First-principles data

| crystal | method | remark | result |
|---|---|---|---|
| Im-3m Mo(110) on Pnma SrZnO2(100) | r2SCAN+rVV10 | this method failed a lab check: work of separation | ideal work of separation (W_sep) 1.81 J/m² |
| tetragonal Mn2Au (001)/cubic hafnium nitride (100) | r2SCAN+rVV10 | - | ideal work of separation (W_sep) 3.72 J/m²; shortest film–substrate distance 2.03 Å; contact potential across the interface 1.65 eV |